{"formula": "IrAl2", "sg": "Fm-3m", "xc": "DFT (r2SCAN)", "calculated E_gap [eV]": 0.00}
{"formula": "TiPt2Se3Te3", "sg": "P31m", "xc": "HSE06+D3(BJ)", "calculated E_gap [eV]": 0.42}